Calculated properties

r2SCAN+D3(BJ)-ATM+SOC run on InS [#166], 2D form, 4-layer slab finished: electron affinity = 4.69 eV
hybrid DFT (HSE06) run on Sn3Ge3Si4 [#8], neutral Ge_i defect, 30-atom simulation cell finished: theoretical widest gap near the Fermi level = 0.298 eV, theoretical gap between filled and empty levels = 0.298 eV